First-principles data

1. Pt2Pd7 [P-31m, trigonal], neutral v_Pt, 27-atom simulation cell: HLE17 density of states within about 0.4 eV of the Fermi energy 1.709 states/eV per atom
2. Fe2PdAl2B2 [Cmmm, orthorhombic]: MGGAC density of states within about 0.4 eV of the Fermi energy 0.311 states/eV per atom, spin polarization P close to the Fermi level -7.62 %, largest local magnetic moment (spin contribution) 1.649 μB
3. Ag5Cu6Al [Cm, monoclinic], neutral v_Ag (next to 7 Ag and 6 Cu), 36-atom simulation cell: HISS density of states within about 0.4 eV of the Fermi energy 0.208 states/eV per atom
4. Tb2Co2I [P63/mmc, hexagonal]: PBEsol density of states within about 0.4 eV of the Fermi energy 3.185 states/eV per atom, spin polarization P close to the Fermi level -77.29 %, largest local magnetic moment (spin contribution) 5.855 μB
5. Zr2O [P-31m, trigonal]: HSEsol (remark: doubtful: the average over energy may be far from the value at the Fermi level itself, and can even change the other way) density of states within about 0.4 eV of the Fermi energy 0.298 states/eV per atom
6. ThIrAl [P31m, trigonal], Fe_Ir (next to 3 Al and 6 Th), on 1 of 9 sublattice sites: HISS density of states within about 0.4 eV of the Fermi energy 0.469 states/eV per atom
7. MgAg2TeSe4 [Imma, orthorhombic], neutral v_Mg, 32-atom simulation cell: HISS density of states within about 0.4 eV of the Fermi energy 0.117 states/eV per atom
8. Ag8PdZnAl2 [I4mm], far pair: LDA density of states within about 0.4 eV of the Fermi energy 0.308 states/eV per atom